Calculated properties

| crystal | symmetry | system | theory | remark | result |
|---|---|---|---|---|---|
| Hf0.5Zr0.5O2 (orthorhombic, (100) orientation) on SiO2 (amorphous) | - | O atom (bonded to 1 Si at 1.63 Å, 1 Hf at 2.17 Å and 1 Zr at 2.18 Å; 0.1 Å into the amorphous SiO2 from the interface) in a stack | HSE06 ΔSCF | atoms' shifts narrowly missed their lab check; one small model of the interface; the alloy is an ordered stand-in; includes this model's interface dipole | O 1s core-level shift relative to the mean binding energy inside orthorhombic Hf0.5Zr0.5O2 0.44 eV |
| polar o-Hf0.5Zr0.5O2 with 6.25% of the cations replaced by Al and 1.56% of the O sites left vacant as compensation | - | (111) film at 0% biaxial strain, one quasi-random Hf15Zr15Al2O63 cell, uniform polarization reversal through the tetragonal structure | r2SCAN+rVV10 | the tetragonal structure is distorted | mean anion shift relative to the cation sublattice 0.461 Å; path-averaged effective charge of an anion -1.95 e |
| gas-phase reaction [InH2Br]2 → 2 InH2Br | - | - | a collision-limit estimate on r2SCAN-D4//PBE0-D3(BJ) | not checked against measurements | log10 of an upper bound on the high-pressure rate constant in s⁻¹ at 200 °C 3.9; log10 of an upper bound on the high-pressure rate constant in s⁻¹ at 300 °C 6.3; log10 of an upper bound on the high-pressure rate constant in s⁻¹ at 400 °C 8.0 |
| Mo monomer on Pt(100) | - | - | r2SCAN+rVV10 | the adatom is metastable, as it's lower once it enters or rearranges the surface | d_min(adatom–Pt) at the lowest-energy adsorption site 2.44 Å; h_ad at the global-minimum site (zero at the clean surface's outermost atom) 1.45 Å; Bader charge at the most stable site 1.08 e; unsigned Hirshfeld spin moment of the adatom in its ground-state adsorption site 1.03 μB |
| reduced-density amorphous InGaZnO4 (ρ = 5.53 g cm⁻³) | - | In atom (neighbours O at 2.04, 2.06, 2.15, 2.20, 2.53 and 2.59 Å; nearest metal Zn at 2.98 Å), defect-free, quenched sample 4 | DFT-r2SCAN | not checked against measurements; a learned potential made the glass | In 1s binding energy shift in the initial-state approximation, relative to the In mean in the pristine film 0.14 eV |
| monoclinic Lu4C7 | P21/c | r2SCAN structure, axes a < c < b | DFT-r2SCAN | its Fermi surface is small, so slight doping could change this greatly; it has a gap, or nearly one, in some functional, so may be no metal | ρ×λ figure of merit (constant mean free path, from the isotropic average of the conductivity tensor) 307 ×10⁻¹⁶ Ω m² |
| C2H4 on a-Si3N4 with 4.3 NH2 and 4.3 NH per nm² | - | coverage 0.86 per nm², reacted: 1 of its C on 1 Si, 1 of its C on 1 N, inserted into a surface bond, and in the surface 1 Si-N bond opened | r2SCAN+rVV10 | not checked against measurements; one small patch, and a learned potential made the glass; the surface is metastable, as it has a lower form; other products may be lower | reactive adsorption energy from the gas (negative if exothermic) -0.56 eV |
| ScCl2 + F⁻ channel of DEA to gaseous ScFCl2 | - | - | r2SCAN-D4//ωB97X-D3(BJ) | not checked against measurements | thermochemical threshold at 0 K 3.55 eV |
| monoclinic ordered Sc0.125Al0.875N | Cm | In_{Al}, an ordered alloy, on the 2a site with 4 N neighbours at a mean 1.91 Å | DFT-HSE06 | a charge may not be stable | ZPL (h⁺ capture at q = -1) 5.17 eV; lattice relaxation energy for hole capture by the -1 charge state 0.99 eV; average phonon energy for hole capture in charge state -1 65 meV; lower-bound estimate of the Huang–Rhys parameter S for hole trapping in charge state -1 15.2; ΔE_b (classical, nonradiative hole capture, q = -1) 4.41 eV; photoluminescence peak energy for radiative recombination of a valence-band hole with the defect in charge state -1 4.18 eV |
| bare W(110) | - | reaction [C3H7O]* + Mo(CO)6 → [C3H7O]Mo(CO)5* + CO at a full inhibitor layer of isopropanol (bound by iPrOH → C3H7O* + ½ H2; 4.0 per nm²), 1.48 nm² cell, gas at 10 Pa | transition-state theory on r2SCAN+rVV10 | not checked against measurements; from a constrained structure, not a true saddle; the top may be a constrained point on the way into the layer; with estimated vibrations | lg(A/s⁻¹) for the forward reaction of the adsorbed reactant, T = 250 °C 10.4; log10(k/s⁻¹) from the adsorbed state at 250 °C -4.0 |
| F-covered Mo(110) (0.9 F atoms per nm² on the terrace) | - | etch step *MoOF2 + *F → MoOF3(g) (the Mo is an adatom, and takes F from the terrace), 1.12 nm² cell | r2SCAN+rVV10 | not checked against measurements; a structure isn't fully relaxed | reaction energy with the products still adsorbed 0.40 eV; ΔE_rxn with the product adsorbed in its lowest-energy form found 0.23 eV |
| orthorhombic TaRhSi | Pnma | r2SCAN structure, axes b < a < c | PBEsol + Boltzmann transport with a constant relaxation time | the same calculation in r2SCAN missed its lab check on Hall coefficients for a constant mean free path; the mean Hall coefficient's sign depends on the scattering that is assumed | ordinary Hall coefficient R_0 at 295 K in a weak field parallel to a (negative for electron-like carriers) -3.45 ×10⁻¹⁰ m³/C; normal Hall coefficient at 295 K (low field along b, negative for n-type conduction) 4.19 ×10⁻¹⁰ m³/C; low-field ordinary R_H (295 K, H ∥ c) -21.6 ×10⁻¹⁰ m³/C; direction-averaged ordinary low-field Hall coefficient R_H at 295 K (negative for electrons) -6.94 ×10⁻¹⁰ m³/C |
| o-HfO2 (Pca2₁, polar) | - | (101) film at +2% biaxial strain, single domain, axis 1 the long one and 3 along the polarization as counted from fluorite | DFT-r2SCAN | not checked against measurements | piezoelectric constant e33 -1.49 C/m2; piezoelectric constant e31 -2.81 C/m2; piezoelectric constant e32 -1.64 C/m2; piezoelectric constant e15 -0.45 C/m2; piezoelectric constant e24 0.62 C/m2 |
| the aqueous reaction Si(NH2)3(NHSiH3) + H2O → SiH3(NH2) + Si(OH)(NH2)3 | - | undissociated molecules at 1 mol/L in pure water, no explicit solvent | ωB97M-V/SMD//B3LYP-D4 | checked against only a few measurements | ΔG of reaction (25 °C) -40.0 kJ/mol; electronic energy change of the reaction -24.2 kJ/mol |
| N(CH3)2(a) → CH3NCH2(a) + H(a) on TiN(100)-N/Ti | - | - | optB88-vdW//rev-vdW-DF2 | not checked against measurements | reaction energy at infinite separation of the adsorbed species 1.01 eV |
| cubic OsAl | Pm-3m | random vacancies on the Al sublattice, 6.1 per 100 lattice sites, or 12% of the Al sites, atoms at rest, averaged over directions | PBEsol + Kubo-Greenwood | not checked against measurements; spin-orbit coupling, which is left out, would probably raise it | residual electrical resistivity 42.4 μΩ-cm; ρ_res/c (c = defect concentration) 6.9 μΩ cm per % of sites |